DFT results

| formula | system | functional | remark | quadrupole coupling C_Q of ¹⁷O [MHz] | field-gradient asymmetry η |
|---|---|---|---|---|---|
| amorphous InGaZnO4 of low density (5.53 g/cm³) | O atom (bonded to 3 In and 1 Ga; 2.43 Å from the defect) at an O vacancy (charge 0; the missing O was bonded to 3 In and 1 Ga; nearest metals In at 1.5 Å, Ga at 1.8 Å, In at 2.6 Å, In at 2.7 Å and Ga at 3.2 Å) | r²SCAN | such values missed their lab check; a learned potential made the glass; includes a lasting rearrangement of the glass | 2.36 | 0.20 |